hybrid DFT (HSE06) run on HfO2 on Si(001) with an interfacial SiO2 layer, Si atom (bonded to 1 O at 1.65 Å and 3 Si at 2.37 to 2.49 Å; 1.3 Å from the defect's centre; 0.4 Å into the Si from the Si/SiO2 interface at the channel's upper face) at an O vacancy (charge 0; 0.1 Å into the amorphous SiO2 from the Si/SiO2 interface at the channel's upper face) in a stack (remark: one small model of the interface) finished: q_IAO(Si) in the ground state = 0.56 e